First-principles data

We ran optB88-vdW//rev-vdW-DF2 on the reaction CH2C(O)CHC(CH2)O* + O* → CH2C(O)CHC(CH)O* + OH* on Ru(10-11) (remark: the same calculation in rev-vdW-DF2 missed its lab check) and found that its ETS − EIS, with the reactants adsorbed separately as the initial state is 1.81 eV.